## rhombohedral Sn₂GeTe₆ (#148)
r2SCAN results
remark: doubtful
density of states within about 0.2 eV of the Fermi level: 0.494 states/eV per atom

## WNbPt2 (Cmmm)
BEEF-vdW results
density of states within about 0.2 eV of the Fermi level: 0.787 states/eV per atom
mean Fermi velocity: 4.005 10⁵ m/s
shear modulus (Hill average): 125.6 GPa
Young's modulus (Hill average): 323.0 GPa
Poisson's ratio (Hill average): 0.286
longitudinal speed of sound in a polycrystal: 4.933 km/s

## monoclinic La₂Ru₂CPb₂ (#12)
r2SCAN results
density of states within about 0.2 eV of the Fermi level: 0.514 states/eV per atom

## NbSn2SSe5 (P3m1)
HSE06+D3(BJ) results
density of states within about 0.2 eV of the Fermi level: 0.199 states/eV per atom

## cubic Cu₃ZrS₄ (#215), in the ZrAg₃S₄ lattice
PBEsol results
density of states within about 0.2 eV of the Fermi level: 1.103 states/eV per atom
shear modulus (Hill average): 6.39 GPa
Young's modulus (Hill average): 15.97 GPa
elastic constant C11: 40.64 GPa
elastic constant C12: -4.30 GPa
elastic constant C44: 1.73 GPa

## monoclinic Pt₇Zr₂ (#12)
PBEsol results
density of states within about 0.2 eV of the Fermi level: 0.627 states/eV per atom

## Nb3Mo3GaGe (R3)
HISS results
density of states within about 0.2 eV of the Fermi level: 0.285 states/eV per atom

## DyInSe2 (R-3m)
AM05+U results
remark: doubtful: the run may have ended in a false, metastable or unconverged electronic or spin state
density of states within about 0.2 eV of the Fermi level: 1.515 states/eV per atom
mean Fermi velocity: 1.272 10⁵ m/s
spin polarisation near the Fermi level: -79.35 %
largest spin moment on one atom: 4.588 μB

## CrIr2Te4 (C2/m)
r2SCAN results
density of states within about 0.2 eV of the Fermi level: 0.321 states/eV per atom
spin polarisation near the Fermi level: 83.52 %
largest spin moment on one atom: 3.333 μB

## hexagonal GaAuSc (#189)
PBEsol results
density of states within about 0.2 eV of the Fermi level: 0.242 states/eV per atom
energy relative to the P-6m2 structure: -26.52 meV/atom

## Rh3ReAs4 (Pm), +2% biaxial strain in the (001) plane
r2SCAN results
density of states within about 0.2 eV of the Fermi level: 0.553 states/eV per atom
energy relative to the unstrained cell: 10.32 meV/atom
mean in-plane stress, positive in tension: 4.965 GPa

## rhombohedral BiCo₂MgO₆ (#146), -3% equibiaxial strain in (0001), other strain components zero
r2SCAN results
density of states within about 0.2 eV of the Fermi level: 0.354 states/eV per atom
energy relative to the unstrained cell: 31.82 meV/atom
mean in-plane stress, positive in tension: -17.62 GPa